When tetragonal Mg4ScZn5(110) in P4/mmm (4.6 Å thick) is calculated with PBEsol (remark: doubtful: the cells may differ in a second way, such as a distortion that only some of them made, so their differences needn't come from the stated change), the surface energy σ is 0.9 J/m^2. When trigonal RbCdInCl6(11-20) in P312 (10.0 Å thick) is calculated with PBEsol, the surface energy σ is 0.2 J/m^2.